Computed values

At the PBEsol on HSE06 geometries level, F on C's site next to P on C's site in 4H-SiC (P63mc) (4H polytype, charge +1, spin 1/2, on the quasi-cubic site of C and the quasi-cubic site of C, about C1 symmetry, nucleus: Si with 3 C at 1.86 to 1.88 Å, with the most spin) (remark: the isotropic part lacks core polarization) shows an A_iso(²⁹Si) of -297 MHz and an anisotropic ²⁹Si hyperfine constant b (A∥ = a + 2b) of -46.4 MHz.